When CrHfF₆ (I4/mmm, #139) (spins alternating (101) planes) is calculated with r²SCAN, the density is 4.192 g/cm³ and the mean distance to the nearest neighbour is 1.989 Å.
We ran GGA-PBEsol on L12-ordered CoPt₃ (+0.5% uniaxial strain along [001]) and found that its density is 19.04 g/cm³, its mean distance to the nearest neighbour is 2.702 Å, its shortest distance from Co to its first shell of neighbours is 2.702 Å, its longest distance from Co to its first shell of neighbours is 2.711 Å and its mean transverse strain is -0.173 %.